Calculated properties

| compound | symmetry | method | remark | highest zone-center phonon [cm⁻¹] |
|---|---|---|---|---|
| monoclinic Cd3Hg3S4Se2 | Cm, #8 | SevenNet-0 (machine-learned potential) | without LO-TO splitting | 263 |